crystal & system & method & remark & ⁷¹Ga quadrupole coupling constant (C_Q) [MHz] & asymmetry parameter of the nuclear quadrupole interaction \\
\hline
amorphous InGaZnO4 (cooled at 270 K/ps) & Ga atom (bonded to 4 O; 3.16 Å from the defect) at an O vacancy holding one H (charge +1; as H on metal; the missing O was bonded to 2 In and 1 Ga; nearest metals Ga at 1.9 Å, In at 2.3 Å, In at 2.6 Å, Zn at 2.8 Å and In at 3.1 Å) & DFT-r2SCAN & such values missed their lab check; a learned potential made the glass & 16.9 & 0.70 \\